DFT results

| Crystal | Symmetry | Case | Functional | Remark | Result |
|---|---|---|---|---|---|
| monoclinic hafnium dioxide | No. 14 | complex formed by a Mg atom occupying a Hf lattice site and a W atom occupying a Hf lattice site, charge -2, spin 1, about C1 symmetry, nucleus: Mg with 6 O at 2.03 to 2.25 Å, part of the defect, 3.16 Å from the atom with the most spin | r2SCAN on HSE06 geometries | - | ²⁵Mg quadrupolar coupling constant CQ 3.78 MHz; Voronoi spin population of the atom 0.002 electrons |
| a shorted capacitor of polar (Pca21) Hf0.5Zr0.5O2 (001) between Mo(110) electrodes | - | 8 cation planes thick, ordered alloy, bcc Mo strained to fit the film, abrupt single-domain model, polarization counted from cubic fluorite, with V in place of all the outermost cations and 1/2 O added for each outermost cation at its top interface, polarized away from the top interface | PBEsol on r2SCAN+rVV10 geometries | not checked against measurements; sensitive to spin | out-of-plane electric field E_film (negative if opposed to the polarization P) -3.9 MV/cm |
| Cu(cyclo[CCHCHCHCH])(P(CH3)3) adsorbed on Al/Cu-terminated θ-CuAl2(101) | - | - | rev-vdW-DF2 | - | d_min(Cu_ads-Cu_surf) 2.35 Å; minimum adsorbate–surface Cu–Al distance 2.50 Å; minimum adsorbate–surface C–Cu distance 2.09 Å; minimum adsorbate–surface C–Al distance 2.09 Å; Cu–P bond length in the adsorbate 2.20 Å; C–P bond length in the adsorbate 1.83 Å |
| C | Fd-3m | Sc on C's site, charge -1, atom: C with 3 C at 1.48 Å and 1 Sc at 1.91 Å, 1.9 Å from the defect | HSE06 ΔSCF on r2SCAN geometries | such values missed their lab check; one k-point can split like atoms by about 0.3 eV | C 1s core-level shift (CLS) referenced to the ideal bulk crystal -3.71 eV |
| (111) face of bare rhodium | - | ordered monolayer of the thiol C10H5F17S (R-SH → RS* + ½ H2, R = 1H,1H,2H,2H-perfluorodecyl), Γ = 2.3 molecules nm⁻², 1/cell | optB88-vdW on rev-vdW-DF2 geometries | not checked against measurements; noisy by about 0.05 eV | surface work function prior to functionalisation 5.47 eV |
| Si₂H₆* → SiH₃SiH₂* + H* on Co/Si-terminated CoSi(100) with 1.9 EtCp/nm² preadsorbed | - | periodic surface cell of 1.56 square nanometres | harmonic transition-state theory on r2SCAN+rVV10//rev-vdW-DF2 | the same calculation in rev-vdW-DF2 missed its lab check on clean surfaces' barriers; the slab's lower magnetic state isn't used | log10 of the reverse rate coefficient in s⁻¹ per surface site at 300 °C, for unit coverages of the reacting species 6.1; log10 of the reactive sticking coefficient at 300 °C, neglecting site blocking by the layer 0.0 |
| interstitial Cu at the Σ5 (210)[001] symmetric tilt grain boundary in rock-salt TiN | - | solute coverage of one atom per 0.80 nm² | RPBE | not checked against measurements | change in ideal work of separation per segregant atom, Rice-Wang thermodynamic model, segregant at its most favourable site on either fracture surface (negative if embrittling) 0.15 eV |
| 3-atom Re nanocluster on the CH₃-capped Si(111) surface, one CH₃ per top Si atom | - | most stable isomer lying flat on the surface | r2SCAN+rVV10 | the flat form may be barely stable, or a saddle | shortest Re-Re internuclear distance in the cluster 2.15 Å; d_min(H_surf) 3.19 Å; total Bader charge of the cluster 0.06 e; net Hirshfeld spin moment of the cluster 1.2 μB; cluster–support adhesion energy, E_adh (gas-phase cluster fixed in the adsorbed geometry as reference, positive for binding) 0.44 eV |
| bare, unpassivated (001) surface of the C54 polymorph of TiSi₂ | - | surface Ti atom (bonded to 8 Si, and to F of the adsorbate; 0.2 Å above the adsorbate-free surface's top heavy atom; one of 2 alike) beside reacted SF4 (split into S (on Si and Ti), 3 × F (on Ti) and F (on Si and Ti)), surface concentration Γ = 0.64 nm⁻² | PBEsol ΔSCF on r2SCAN+rVV10 geometries | its lab check passed, but had no case like this; the thin slab distorts; the surface is metastable, as it has a lower form; other products may be lower | Ti 2p3/2 chemical shift referenced to the substrate's own Ti 2p3/2 line 1.06 eV |
| otherwise H-terminated 4H-SiC(11-20) | - | reaction SiCl2(g) + CH3* → CH2(SiHCl2)* (insertion in a surface bond) at a surface Si atom, an adjacent carbon terminated by hydrogen, lateral cell area 1.07 nm² | r2SCAN+rVV10 | charges from the smooth valence density | combined Bader charge of the gas-phase-derived atoms at the saddle point 0.54 e; net Bader charge on the gas-derived atoms with the products adsorbed 1.27 e |
| reaction Ir(MeCp)(cod)* → Ir(cyclo[C(CH2)CHCHCHCH])(cod)* + H* on Ir(111) precovered with 5.6 CO per nm² | - | 1.61 nm² cell, cod: 1,5-cyclooctadiene | harmonic transition-state theory on RPBE//rev-vdW-DF2 | may be too fast, as any rise to the separated fragments isn't counted; the reactant is unbound in this method, so this means little | base-10 logarithm of the forward reaction rate constant in s⁻¹ at 200 °C 3.5; base-10 logarithm of the forward reaction rate constant in s⁻¹ at 300 °C 5.1; base-10 logarithm of the forward reaction rate constant in s⁻¹ at 400 °C 6.3 |
| clean (111) surface of platinum | - | F atom (in F5W; bonded to W; F-W 1.86 Å; one of 4 alike) of the adsorbed product of the step WF6 → WF5* + F*, surface concentration Γ = 0.94 nm⁻² | r2SCAN on r2SCAN+rVV10 geometries | the program warned about the relaxation's electronic state; the product may have lower forms | ground-state QTAIM charge of F -0.61 e; QTAIM charge of F in the presence of the core hole, including the hole's charge 0.02 e; increase in the adsorbate's Bader electron population with the core hole (an overestimate of the charge transfer) 0.64 |
| NbAl3 | I4/mmm | interstitial N, under 1 bar of N2, if no compound forms | r2SCAN | not checked against measurements | log10 of the nitrogen solubility (atoms per host atom) at 100 °C -14.2; log10 of the nitrogen solubility (atoms per host atom) at 400 °C -10.0; log10 of the nitrogen solubility (atoms per host atom) at 800 °C -7.9 |
| GaN(0001)–Al₂O₃ interface structure | - | interstitial H (charge +1; 1.3 Å into the GaN from the interface at the Ga face (0001) of GaN; nearest its centre are H at 0.0 Å, N at 1.0 Å and Ga at 2.1 Å) in a stack | PBEsol on HSE06 geometries | atoms' shifts narrowly missed their lab check; one small model of the interface; the glass has partly ordered | initial-state contribution to the defect-induced N 1s binding-energy shift of an atom 3.4 Å from the defect's center 0.33 eV; initial-state contribution to the defect-induced Ga 2p binding-energy shift ΔEB, averaged over 2 atoms at a distance of 3.4 Å from the defect center 0.36 eV; initial-state contribution to the defect-induced O 1s binding-energy shift of an atom 3.4 Å from the defect's center 0.40 eV |
| Na/Y co-doped rocksalt ZnO with 4.17% Na and 4.17% Y on the cation sites | - | stress-free, Zn₄₄Na₂Y₂O₄₈ SQS supercell, one configuration | PBEsol | not checked against measurements | lattice constant a 4.302 Å |
| SiBr* + H* → HBr* + Si* on W(110) | - | - | r2SCAN+rVV10//rev-vdW-DF2 | not checked against measurements | reaction energy at infinite separation of the adsorbed species 1.83 eV |
| subsurface interstitial B under the Ru(10-11) surface | - | 1.5 B atoms/nm², most stable site up to 2.15 Å deep | r2SCAN+rVV10 on rescaled rev-vdW-DF2 geometries | the same calculation in rev-vdW-DF2 missed its lab check on pure metals; a host atom moved far off its site | absorption energy of B relative to BH₃(g) − 3/2 H₂(g) (negative = exothermic) -0.81 eV; energy relative to the adsorbed state B* 1.55 eV |
| OH/H₂O-terminated AlN(0001) (3:1 ratio, all surface Al atoms capped) | - | band of the Al-O stretch of OH bonded to Al (mixed with the motion of the slab's own bonds; the lower in wavenumber of 2 such; 8 modes per cell), slab model with a cell area of 1.0 nm² | r2SCAN+rVV10 | the slab has an unscreened polarization field | average length of the stretching bonds 1.762 Å |
| clean GaSb(110) | - | reaction As (adatom) + Sb (top layer) → As (top layer) + Sb (adatom) (incorporation of an adatom), 1.58 nm² cell | rev-vdW-DF2//r2SCAN+rVV10 | not checked against measurements; includes a rearrangement of the surface | E_incorp (negative if energetically favourable) -0.25 eV |
| 1L SnSiSeTe (SnS-type, top Si/Se, bottom Sn/Te) | - | zero polar displacement, variable-cell relaxed | PBEsol | not checked against measurements; the gap closes away from the polar form, so it's sensitive to the k-mesh | relative energy E_rel with the polar configuration as reference 212.29 meV per 4-atom cell |
| atomic H adsorbed on Al/Ni-terminated NiAl(110) precovered with 3.0 Me-amd per nm² | - | 1.64 nm² cell, Me-amd: N,N'-dimethylacetamidinate | rev-vdW-DF2 | - | minimum adsorbate–surface H–Ni distance 1.66 Å |
| B-niobia | - | N interstitial | r2SCAN | the spin is unsure; a lower state may be missing; the guest may have taken a host atom's site | number of unpaired electrons in the +5 charge state 0.0 |
| short-circuited Zr(0001)/wurtzite ZnO(0001)/Zr(0001) capacitor | - | 8-cation-plane film, A3 (hcp) Zr strained to the film's in-plane lattice, single domain | LDA on r2SCAN+rVV10 geometries | not checked against measurements; an interface reacted; sensitive to the k-mesh; a band edge is near the Fermi level in r2SCAN+rVV10, so carriers may spill into the film | out-of-plane electric field E_film (negative if opposed to the polarization P) -0.1 MV/cm |
| fluorinated anatase TiO2(101), with 5.2 terminal F and 5.2 bridging F per nm², after adsorbing 3.4 HF per nm² | - | in-plane supercell area: 1.16 nm2 | HSE06//r2SCAN+rVV10 | a rebuilt layer, which a real surface needn't reach | vacuum potential energy step change from the unmodified surface, relative to the deep-slab potential -0.18 eV |